First-principles data

Compound  System  Theory  Remark  Result
N$_{2}$H$_{4}$* → 2 NH$_{2}$* on Cp-precovered Ru(0001) (1.9 Cp/nm²)  lateral cell area: 1.59 nm²  harmonic transition-state theory on rev-vdW-DF2  this method missed its lab check on clean surfaces' barriers; any barrier to entering the layer is left out  log10 γ (reaction probability per gas-phase collision with the surface, no blocking by the layer, 300 °C) 0.0
scission of surface-bound RhCl(CO)$_{2}$ into surface-bound RhCl(CO) and CO on Rh(111) predosed with Si to 9.9 atoms/nm²  lateral cell area: 1.01 nm²  harmonic transition-state theory on r²SCAN+rVV10//rev-vdW-DF2  the same calculation in rev-vdW-DF2 missed its lab check on clean surfaces' barriers; the slab's lower magnetic state isn't used; may be too fast, as any rise to the separated fragments isn't counted  log10 of the fraction of gas-phase collisions with the surface that lead to reaction at 300 °C 0.0
the reaction CO* → C* + O* on Mo(110) precovered with 8.9 C per nm²  1.12 nm² cell  harmonic transition-state theory on RPBE//rev-vdW-DF2  the layer has a lower arrangement that the search missed; the surface itself rearranges; the layer rearranges into a higher form than its reference, and a lower one may exist; may include a further rebuilding of the surface; any barrier to entering the layer is left out  log10 γ (reaction probability per gas-phase collision with the surface, no blocking by the layer, 300 °C) 0.0